the (11-27) twin boundary in WC-type TaN / RPBE (remark: not checked against measurements) / grain boundary energy: 2.438 J/m²
the (43-72) twin boundary in hcp Ru / GGA-PBEsol (remark: the same calculation in r2SCAN missed its lab check) / grain boundary energy: 2.240 J/m²
C11b-phase MoSi₂ bicrystal boundary of symmetric tilt type, with grain boundary plane (113) and rotation axis [11̄0] / RPBE (remark: not checked against measurements) / grain boundary energy: 1.950 J/m²
(211) twinning boundary of C54 TiSi₂, with a the shortest axis and c the longest / r²SCAN (remark: not checked against measurements) / grain boundary energy: 1.61 J/m² / excess volume per area: 0.12 Å